Simulation summary

TlMgBiI6 (space group No. 149) | PBEsol | effective mass of electrons: 0.56 mₑ
HfVSe3Te (space group No. 6), ferromagnetic (001) planes stacked antiferromagnetically | HSEsol | largest on-site spin moment: 1.825 μ_B
CaPtP6 (space group No. 12) | PBEsol | mean atomic volume: 19.7 Å^3/atom
C14H16Cu2N8S4 (space group No. 2) | LDA | largest on-site spin moment: 0.413 μ_B
MgCoPd2B (space group No. 123) | PBEsol | mean atomic volume: 12.9 Å^3/atom
Sr3Ga3Si2SbO14 (space group No. 150), using the Ba3Ga3Si2SbO14 cell parameters | G0W0+BSE | binding energy of the lowest zero-momentum exciton: 1.051 eV | energy of the lowest optically active exciton: 4.745 eV | reflectivity at 589 nm: 7.601 % | n at 589 nm: 1.761
Hf2NbMo3 (space group No. 166) | LDA | DOS near E_F (about ±0.2 eV): 0.595 states/eV per atom
C4H4As8 (space group No. 14) | LDA | calculated lowest direct band-gap energy E_dir: 0.738 eV